DFT results

Q: What does vdW-DF-cx give for tetragonal ordered Ta0.5Nb0.5N (space group P4/mmm) (remark: doubtful)?
A: The Fermi-surface average of vF is 8.345 10⁵ m/s.

Q: What does DFT-PBE give for L12 Pd3Ti (constrained to the TiZn3 lattice)?
A: The Fermi-surface average of vF is 2.404 10⁵ m/s.

Q: What does DFT (LDA) give for ε-TiH2 (space group I4/mmm) (at 6 GPa) (remark: doubtful)?
A: The Fermi-surface average of vF is 2.805 10⁵ m/s.

Task: estimate the DFT-PBEsol result for B2 PdCu (space group Pm-3m) (-1.5% biaxial strain in the (110) plane).
Answer: Fermi-surface average of vF 3.774 10⁵ m/s, Drude ħω_p (rms average over x, y and z) 6.106 eV, (ρλ)_avg over directions 8.375 10⁻¹⁶ Ω m², ΔE vs. the undeformed cell 6.205 meV atom⁻¹ and average of the two in-plane principal stresses (tension taken as positive) -5.328 GPa

Task: estimate the DFT (LDA) result for B2 cobalt aluminide (remark: doubtful).
Answer: Fermi-surface average of vF 3.083 10⁵ m/s

Q: What does DFT-PBEsol give for Au2CuIn (space group P-6m2) (remark: doubtful)?
A: The Fermi-surface average of vF is 9.592 10⁵ m/s.

Task: estimate the DFT-r2SCAN result for tetragonal Cu2CoTi (space group P4mm).
Answer: Fermi-surface average of vF 2.977 10⁵ m/s, Drude ħω_p (rms average over x, y and z) 3.568 eV, in-plane Drude plasma frequency 4.159 eV, c-axis Drude plasma frequency 1.901 eV, (ρλ)_avg over directions 15.17 10⁻¹⁶ Ω m² and in-plane ρ0 × λ (⊥ c) 11.20 10⁻¹⁶ Ω m²

Task: estimate the DFT-PBEsol result for cubic GaCu2Ta (space group Fm-3m).
Answer: Fermi-surface average of vF 3.817 10⁵ m/s, GH 27.85 GPa, modulus of elasticity (Hill average) 79.35 GPa, elastic stiffness coefficient c11 188.4 GPa, elastic stiffness coefficient c12 169.5 GPa and elastic stiffness coefficient c44 55.19 GPa

Task: estimate the DFT-r2SCAN result for tetragonal Cu2AgNi (space group I4/mmm).
Answer: Fermi-surface average of vF 6.185 10⁵ m/s, Drude ħω_p (rms average over x, y and z) 6.011 eV, in-plane Drude plasma frequency 5.761 eV, c-axis Drude plasma frequency 6.484 eV, (ρλ)_avg over directions 9.233 10⁻¹⁶ Ω m² and in-plane ρ0 × λ (⊥ c) 10.11 10⁻¹⁶ Ω m²

Task: estimate the PBE+D3(BJ) result for rhombohedral AlInNSb (space group R3m) (remark: doubtful).
Answer: Fermi-surface average of vF 4.399 10⁵ m/s

Task: estimate the RPBE result for anti-CdI2-type tantalum hemicarbide (under biaxial strain of -1.2% in the (0001) plane) (remark: doubtful).
Answer: Fermi-surface average of vF 4.238 10⁵ m/s

Task: estimate the RPBE result for B2 PdMg (remark: doubtful).
Answer: Fermi-surface average of vF 6.307 10⁵ m/s

Q: What does DFT-PBE give for tetragonal W2MoTa (space group P4/mmm) (remark: doubtful)?
A: The Fermi-surface average of vF is 7.574 10⁵ m/s.

Task: estimate the DFT (LDA) result for hexagonal Al2Hf (space group P6/mmm).
Answer: Fermi-surface average of vF 5.812 10⁵ m/s

Q: What does DFT-PBEsol give for α-titanium (space group P63/mmc) (pressurized to 12 GPa) (remark: doubtful)?
A: The Fermi-surface average of vF is 2.698 10⁵ m/s.

Q: What does WC give for trigonal InAgAu2 (space group P3m1)?
A: The Fermi-surface average of vF is 10.31 10⁵ m/s.